* In(101)–polar orthorhombic hafnia-structured HfO₂(110) interface: r²SCAN+rVV10 (remark: this method failed a lab check: a work of adhesion's change between two substrates) reversible work per unit area to separate the interface into two free surfaces 0.94 J m-2, adhesion work (no more than twice the surface energy of the metal) 0.94 J m-2, contact angle (CA) 36 °
* monoclinic MoTe₂(001) on a monoclinic V₂O₅(001) substrate: r²SCAN+rVV10 with HSE06 band edges (remark: this method failed a lab check: a barrier's change between two metals on one substrate) n-type Schottky barrier height 0.38 eV, p-type Schottky barrier height 2.45 eV
* Ag(111)–BaSO₄(100) interface: r²SCAN+rVV10 interfacial distance 1.76 Å
* Ho/InP(001) stack: r²SCAN γ_int -3.95 J m-2
* tetragonal Rb₂CaH₄(001) deposited on stannite-type Cu₂CdSnTe₄(001): r²SCAN+rVV10 work per unit area to separate the interface into two free surfaces 0.57 J m-2, shortest interfacial contact distance 1.60 Å, interface dipole potential step ΔV -1.96 eV
* hexagonal Zr(0001) deposited on tetragonal AgYTe₂(100): r²SCAN+rVV10 shortest interfacial contact distance 2.85 Å, interface dipole potential step ΔV -0.94 eV
* RhGe/Si(110) stack: r²SCAN γ_int -0.02 J m-2
* Fm-3m CeO2(111) on Cmc21 Rb2S3(110): r²SCAN+rVV10 with HSE06 band edges valence band offset Ev(CeO₂) − Ev(Rb₂S₃) -2.26 eV, conduction band offset Ec(CeO₂) − Ec(Rb₂S₃) -1.18 eV